formula & symmetry & method & cell volume per atom [Å³ per atom] \\
\hline
tetragonal PbVGe2 & P4/mmm, no. 123 & PBEsol & 23 \\
rhombohedral ordered Sn0.2Si0.8C & R3m, no. 160 & r²SCAN & 11 \\